Simulation summary

With TASK, we obtain for the neutral point defect H_i in GaAl6P4As3 (space group R3m, rhombohedral) (42 atoms per supercell) a calculated E_LUMO − E_HOMO of 0.000 eV.

Calculations on SrAgZnSi2 (space group I-4m2, tetragonal) with v2-sregTM yield an electronic DOS in a window of about ±0.4 eV centered on the Fermi energy of 0.230 states/eV per atom.

Calculations on Au4In3Sb (space group Pmm2, orthorhombic) with LDA yield an electronic DOS in a window of about ±0.4 eV centered on the Fermi energy of 0.358 states/eV per atom.

With LDA, we obtain for a scandium(III) telluride(010) slab (space group P21/m, monoclinic) (10.1 Å thick) an electron affinity χ of 4.76 eV.

With r²SCAN+rVV10, we obtain for NbRhNi (space group Amm2) an electronic DOS in a window of about ±0.4 eV centered on the Fermi energy of 0.663 states/eV per atom.

With MS1, we obtain for the point defect Li_Pd in PdZn7 (space group Fm-3m, cubic) (1/4 substitution) an electronic DOS in a window of about ±0.4 eV centered on the Fermi energy of 0.276 states/eV per atom.

Calculations on the neutral point defect V_Hg (site 1 of 2) in CdHg2Zn3S6 (space group P3m1, trigonal) (48-atom supercell, referenced to the pure elements) with PET-OMAD-S (machine-learned potential) yield a defect formation energy of 1.90 eV.

With PBEsol, we obtain for a neutral Cs vacancy (next to 3 As and 9 Cs) in Cs3As (space group P63cm) (24-atom cell) an electronic DOS in a window of about ±0.4 eV centered on the Fermi energy of 0.972 states/eV per atom.

Calculations on an AgCu4Al3(11-20) slab (space group P3m1, trigonal) (4.1 Å thick) with r²SCAN yield a work function of 4.42 eV.

With MS-B86bl, we obtain for the (100) surface of YPt3As (space group I4mm) (10.0 Å film) an electronic DOS in a window of about ±0.2 eV centered on the Fermi energy of 0.589 states/eV per atom.

Calculations on Hf substituting for Ta (site 3 of 4) in Ta4V2C3 (space group P3m1) (1 in 16) with HSE06 yield an energy of substitution of 0.29 eV.

Calculations on As substituting for Si (4-fold site) in Sr2Cu4ZnSi3 (space group C222) (1 in 9) with PBEsol yield an energy of substitution of -0.43 eV.